Task: estimate the r2SCAN shifted to the HSE06 gap result for K3TcO2C4N4 (space group P-1, no. 2).
Answer: onset of direct absorption at 1 per μm 4.76 eV, computed onset above band gap 0.87 eV, onset of direct absorption at 10 per μm 4.80 eV, direct absorption at 589 nm 0.00 per μm and efficiency of an ideal solar cell 0.5 μm thick by direct absorption 0.0 %

Task: estimate the r2SCAN+rVV10 shifted to the HSE06 gap result for ScCeBa3S6 (space group R-3c, no. 167).
Answer: onset of direct absorption at 1 per μm 2.75 eV, computed onset above band gap 0.04 eV, onset of direct absorption at 10 per μm 2.76 eV, direct absorption at 589 nm 0.00 per μm and efficiency of an ideal solar cell 0.5 μm thick by direct absorption 5.6 %

Q: What does r2SCAN shifted to the HSE06 gap give for NaYbB4H16 (space group C2/c, no. 15)?
A: The onset of direct absorption at 1 per μm is 4.31 eV, the computed onset above band gap is 0.02 eV, the onset of direct absorption at 10 per μm is 5.63 eV, the direct absorption at 589 nm is 0.00 per μm and the efficiency of an ideal solar cell 0.5 μm thick by direct absorption is 0.0 %.

Q: What does r2SCAN shifted to the HSE06 gap give for YbB2H8 (space group P42/m, no. 84)?
A: The onset of direct absorption at 1 per μm is 3.48 eV, the computed onset above band gap is 0.12 eV, the onset of direct absorption at 10 per μm is 3.63 eV, the direct absorption at 589 nm is 0.00 per μm and the efficiency of an ideal solar cell 0.5 μm thick by direct absorption is 1.4 %.

Task: estimate the r2SCAN+rVV10 shifted to the HSE06 gap result for AcH2At (space group P-3m1, no. 164).
Answer: onset of direct absorption at 1 per μm 3.74 eV, computed onset above band gap 0.56 eV, onset of direct absorption at 10 per μm 4.03 eV, direct absorption at 589 nm 0.00 per μm and efficiency of an ideal solar cell 0.5 μm thick by direct absorption 0.4 %

Task: estimate the r2SCAN+U shifted to the HSE06 gap result for Fe2Sr3O4Cl2 (space group I4/mmm, no. 139).
Answer: onset of direct absorption at 1 per μm 3.46 eV, computed onset above band gap 0.04 eV, onset of direct absorption at 10 per μm 3.48 eV, direct absorption at 589 nm 0.00 per μm and efficiency of an ideal solar cell 0.5 μm thick by direct absorption 1.4 %

Q: What does r2SCAN+rVV10 shifted to the HSE06 gap give for ThNAt (space group P4/nmm)?
A: The onset of direct absorption at 1 per μm is 4.07 eV, the computed onset above band gap is 0.53 eV, the onset of direct absorption at 10 per μm is 4.31 eV, the direct absorption at 589 nm is 0.00 per μm and the efficiency of an ideal solar cell 0.5 μm thick by direct absorption is 0.1 %.

Task: estimate the r2SCAN shifted to the HSE06 gap result for rutile GeO2.
Answer: onset of direct absorption at 1 per μm 4.57 eV, computed onset above band gap 0.83 eV, onset of direct absorption at 10 per μm 6.10 eV, direct absorption at 589 nm 0.00 per μm and efficiency of an ideal solar cell 0.5 μm thick by direct absorption 0.0 %

Q: What does r2SCAN+U+rVV10 shifted to the HSE06 gap give for FeLiRbBr4 (space group I-4, no. 82)?
A: The onset of direct absorption at 1 per μm is 3.94 eV, the computed onset above band gap is 0.28 eV, the onset of direct absorption at 10 per μm is 5.19 eV, the direct absorption at 589 nm is 0.00 per μm and the efficiency of an ideal solar cell 0.5 μm thick by direct absorption is 0.2 %.

Task: estimate the r2SCAN shifted to the HSE06 gap result for Cu2BiNaO4 (space group P4/nmm, no. 129).
Answer: onset of direct absorption at 1 per μm 2.87 eV, computed onset above band gap 0.17 eV, onset of direct absorption at 10 per μm 2.87 eV, direct absorption at 589 nm 0.00 per μm and efficiency of an ideal solar cell 0.5 μm thick by direct absorption 5.7 %

Q: What does r2SCAN shifted to the HSE06 gap give for Cr2GaCsO8 (space group P-3m1, no. 164)?
A: The onset of direct absorption at 1 per μm is 4.04 eV, the computed onset above band gap is 0.17 eV, the onset of direct absorption at 10 per μm is 4.16 eV, the direct absorption at 589 nm is 0.00 per μm and the efficiency of an ideal solar cell 0.5 μm thick by direct absorption is 0.0 %.

Task: estimate the r2SCAN+rVV10 shifted to the HSE06 gap result for C6H15F4NS (space group P-1, no. 2).
Answer: onset of direct absorption at 1 per μm 5.29 eV, computed onset above band gap 0.04 eV, onset of direct absorption at 10 per μm 5.29 eV, direct absorption at 589 nm 0.00 per μm and efficiency of an ideal solar cell 0.5 μm thick by direct absorption 0.0 %

Task: estimate the r2SCAN shifted to the HSE06 gap result for K2HgCl4·H2O (space group Pbam, no. 55).
Answer: onset of direct absorption at 1 per μm 4.31 eV, computed onset above band gap 0.36 eV, onset of direct absorption at 10 per μm 4.78 eV, direct absorption at 589 nm 0.00 per μm and efficiency of an ideal solar cell 0.5 μm thick by direct absorption 0.0 %

Q: What does r2SCAN+rVV10 shifted to the HSE06 gap give for C3H8N2O6Zn (space group P212121, no. 19)?
A: The onset of direct absorption at 1 per μm is 6.63 eV, the computed onset above band gap is 0.31 eV, the onset of direct absorption at 10 per μm is 7.65 eV, the direct absorption at 589 nm is 0.00 per μm and the efficiency of an ideal solar cell 0.5 μm thick by direct absorption is 0.0 %.

Task: estimate the r2SCAN+rVV10 shifted to the HSE06 gap result for AlBr3 (space group P21/c, no. 14).
Answer: onset of direct absorption at 1 per μm 5.33 eV, computed onset above band gap 0.12 eV, onset of direct absorption at 10 per μm 6.05 eV, direct absorption at 589 nm 0.00 per μm and efficiency of an ideal solar cell 0.5 μm thick by direct absorption 0.0 %

Task: estimate the r2SCAN shifted to the HSE06 gap result for ZnKRbF4 (space group I4mm, no. 107).
Answer: onset of direct absorption at 1 per μm 8.03 eV, computed onset above band gap 1.24 eV, onset of direct absorption at 10 per μm 8.55 eV, direct absorption at 589 nm 0.00 per μm and efficiency of an ideal solar cell 0.5 μm thick by direct absorption 0.0 %

Task: estimate the r2SCAN+rVV10 shifted to the HSE06 gap result for C8H14ClN3O4 (space group P-1, no. 2).
Answer: onset of direct absorption at 1 per μm 4.89 eV, computed onset above band gap 0.14 eV, onset of direct absorption at 10 per μm 5.52 eV, direct absorption at 589 nm 0.00 per μm and efficiency of an ideal solar cell 0.5 μm thick by direct absorption 0.0 %

Q: What does r2SCAN shifted to the HSE06 gap+SOC give for Bi2O3 (space group Pbcn, no. 60)?
A: The onset of direct absorption at 1 per μm is 3.40 eV, the computed onset above band gap is 0.40 eV, the onset of direct absorption at 10 per μm is 3.70 eV, the direct absorption at 589 nm is 0.00 per μm and the efficiency of an ideal solar cell 0.5 μm thick by direct absorption is 1.5 %.

Q: What does r2SCAN+rVV10 shifted to the HSE06 gap give for C8H6Br2CdN4 (space group Cmcm, no. 63)?
A: The onset of direct absorption at 1 per μm is 3.15 eV, the computed onset above band gap is 0.36 eV, the onset of direct absorption at 10 per μm is 4.34 eV, the direct absorption at 589 nm is 0.00 per μm and the efficiency of an ideal solar cell 0.5 μm thick by direct absorption is 3.5 %.

Q: What does r2SCAN+U shifted to the HSE06 gap give for NiCuPbF6 (space group P-31c, no. 163)?
A: The onset of direct absorption at 1 per μm is 4.03 eV, the computed onset above band gap is 0.01 eV, the onset of direct absorption at 10 per μm is 5.73 eV, the direct absorption at 589 nm is 0.00 per μm and the efficiency of an ideal solar cell 0.5 μm thick by direct absorption is 0.0 %.

Task: estimate the r2SCAN shifted to the HSE06 gap result for LiC4PN4F2 (space group Pbcm, no. 57).
Answer: onset of direct absorption at 1 per μm 7.55 eV, computed onset above band gap 0.13 eV, onset of direct absorption at 10 per μm 7.68 eV, direct absorption at 589 nm 0.00 per μm and efficiency of an ideal solar cell 0.5 μm thick by direct absorption 0.0 %

Q: What does r2SCAN+rVV10 shifted to the HSE06 gap give for C11H11NO2 (space group P21/m, no. 11)?
A: The onset of direct absorption at 1 per μm is 4.25 eV, the computed onset above band gap is 0.36 eV, the onset of direct absorption at 10 per μm is 4.35 eV, the direct absorption at 589 nm is 0.00 per μm and the efficiency of an ideal solar cell 0.5 μm thick by direct absorption is 0.0 %.

Q: What does r2SCAN+U shifted to the HSE06 gap give for SrCr3O13P3 (space group P21/m, no. 11)?
A: The onset of direct absorption at 1 per μm is 3.02 eV, the computed onset above band gap is 0.17 eV, the onset of direct absorption at 10 per μm is 5.44 eV, the direct absorption at 589 nm is 0.00 per μm and the efficiency of an ideal solar cell 0.5 μm thick by direct absorption is 3.1 %.

Q: What does r2SCAN+U+rVV10 shifted to the HSE06 gap give for NaMo6Br13 (space group P-1)?
A: The onset of direct absorption at 1 per μm is 3.17 eV, the computed onset above band gap is 0.08 eV, the onset of direct absorption at 10 per μm is 3.32 eV, the direct absorption at 589 nm is 0.00 per μm and the efficiency of an ideal solar cell 0.5 μm thick by direct absorption is 3.0 %.